{"compound": "H2O2/Ni(111)", "method": "rev-vdW-DF2", "shortest bond from adsorbate O to surface Ni [Å]": 2.06, "longest O-H bond length within the adsorbate [Å]": 0.99, "O-O bond length within the adsorbate [Å]": 1.50}